Simulation summary

compound	space group	system	theory	ΔE$_{sub}$ [eV]
Ga$_4$TeSe$_2$S	P3m1, #156	Bi$_{\mathrm{Te}}$ center, 1-in-4 replacement	PBE+D3(BJ)	1.1
YNbO$_4$ (yttrium niobate)	P2/c, #13	W$_{\mathrm{Nb}}$ center, 1-in-4 replacement	DFT (PBEsol)	3.1
YCu	Pm-3m	Ag substituting for Cu, 1 in 16	DFT (PBEsol)	-0.2
ZrTiO$_4$ (zirconium titanate)	C2/m, #12	substitutional vanadium on the titanium site, 1-in-6 replacement	r2SCAN meta-GGA	2.2